Computed values

the gas-phase dissociation PCl2(NEt2) → PCl2 + NEt2 was studied in B2GP-PLYP-D3(BJ)//ωB97X-D3(BJ) (remark: not checked against measurements), where its bond cleavage energy at 0 K equals 3.09 eV. the gas-phase dissociation Me2NNH2 → (CH3)2NNH + H (parent molecule: 1,1-dimethylhydrazine) was studied in r2SCAN-D4//ωB97X-D3(BJ) (remark: not checked against measurements), where its bond cleavage energy at 0 K equals 3.16 eV. the gas-phase dissociation Hf(NH2)(NMe2)2 → Hf(NMe2)2 + NH2 was studied in PBE0-D3(BJ)//ωB97X-D3(BJ) (remark: not checked against measurements), where its bond cleavage energy at 0 K equals 4.33 eV. the removal of one iodine atom from an isolated CH2I2 molecule to leave CH2I was studied in ωB97M-V//ωB97X-D3(BJ) (remark: not checked against measurements), where its bond cleavage energy at 0 K equals 2.09 eV. Within PBE0-D3(BJ)//ωB97X-D3(BJ), the removal of one hydrogen atom from an isolated GeH(NH2)2 molecule to leave Ge(NH2)2 (remark: not checked against measurements) is found to have a bond cleavage energy at 0 K of 1.21 eV. the gas-phase dissociation MgEt(NH2) → Mg(NH2) + C2H5 was studied in CCSD(T)//ωB97X-D3(BJ) (remark: not checked against measurements), where its bond cleavage energy at 0 K equals 2.45 eV. the gas-phase dissociation GaH(NMe2)2 → Ga(NMe2)2 + H was studied in r2SCAN-D4//ωB97X-D3(BJ) (remark: not checked against measurements), where its bond cleavage energy at 0 K equals 3.34 eV. Within r2SCAN-D4//ωB97X-D3(BJ), the removal of one fluorine atom from an isolated SnF3(OH) molecule to leave SnF2(OH) (remark: not checked against measurements) is found to have a bond cleavage energy at 0 K of 4.53 eV. Within r2SCAN-D4//ωB97X-D3(BJ), the gas-phase dissociation WI6 → WI5 + I (remark: not checked against measurements; the neutral has a lower form) is found to have a bond cleavage energy at 0 K of 0.94 eV. Within ωB97M-V//ωB97X-D3(BJ), the gas-phase dissociation TaMe3 → TaMe2 + CH3 (remark: not checked against measurements; a ground state's spin is unsure; spin-contaminated) is found to have a bond cleavage energy at 0 K of 3.11 eV. Within r2SCAN-D4//ωB97X-D3(BJ), the gas-phase dissociation ZnMe(SMe) → ZnMe + SMe (remark: not checked against measurements) is found to have a bond cleavage energy at 0 K of 3.30 eV. Within PBE0-D3(BJ)//ωB97X-D3(BJ), the removal of one bromine atom from an isolated BiBr2 molecule to leave BiBr (remark: not checked against measurements) is found to have a bond cleavage energy at 0 K of 2.33 eV. vapor-phase Pb(OH)2 splitting into neutral Pb(OH) and OH fragments was studied in PBE0-D3(BJ)//ωB97X-D3(BJ) (remark: not checked against measurements), where its bond cleavage energy at 0 K equals 3.30 eV. Within B2GP-PLYP-D3(BJ)//ωB97X-D3(BJ), the removal of one iodine atom from an isolated NiI2 molecule to leave NiI (remark: not checked against measurements) is found to have a bond cleavage energy at 0 K of 1.86 eV. the gas-phase dissociation La(iPr-fmd) → La + iPr-fmd (iPr-fmd: N,N'-diisopropylformamidinato) was studied in PBE0-D3(BJ)//ωB97X-D3(BJ) (remark: not checked against measurements; a ground state's spin is unsure; an atom's spin-orbit lowering may be too small), where its bond cleavage energy at 0 K equals 4.26 eV. the removal of one hydrogen atom from an isolated HfH2 molecule to leave HfH was studied in PBE0-D3(BJ)//ωB97X-D3(BJ) (remark: not checked against measurements), where its bond cleavage energy at 0 K equals 2.91 eV. the gas-phase dissociation SbH2(SiMe3) → SbH(SiMe3) + H was studied in r2SCAN-D4//ωB97X-D3(BJ) (remark: not checked against measurements), where its bond cleavage energy at 0 K equals 2.72 eV. Within r2SCAN-D4//ωB97X-D3(BJ), the gas-phase dissociation Si(NMe2)(OH) → Si(NMe2) + OH (remark: not checked against measurements) is found to have a bond cleavage energy at 0 K of 4.96 eV. the gas-phase dissociation ZrCpCl2 → ZrCl2 + Cp was studied in ωB97M-V//ωB97X-D3(BJ) (remark: not checked against measurements), where its bond cleavage energy at 0 K equals 4.80 eV. Within CCSD(T)//ωB97X-D3(BJ), the gas-phase dissociation CH2NHMe → CH3NHCH + H (parent molecule: methylaminomethyl radical) (remark: not checked against measurements) is found to have a bond cleavage energy at 0 K of 2.96 eV. the removal of one hydrogen atom from an isolated CdH2 molecule to leave CdH was studied in PBE0-D3(BJ)//ωB97X-D3(BJ) (remark: not checked against measurements), where its bond cleavage energy at 0 K equals 2.92 eV. Within ωB97M-V//ωB97X-D3(BJ), vapor-phase Co(SiH3)(CO)4 splitting into neutral Co(SiH3)(CO)3 and CO fragments (remark: not checked against measurements) is found to have a bond cleavage energy at 0 K of 1.39 eV. the gas-phase dissociation SiCl(OMe)2 → Si(OMe)2 + Cl was studied in PBE0-D3(BJ)//ωB97X-D3(BJ) (remark: not checked against measurements), where its bond cleavage energy at 0 K equals 2.89 eV. the gas-phase dissociation Si(OMe)3(OCH2CF3) → Si(OMe)3 + OCH2CF3 was studied in B2GP-PLYP-D3(BJ)//ωB97X-D3(BJ) (remark: not checked against measurements), where its bond cleavage energy at 0 K equals 5.43 eV.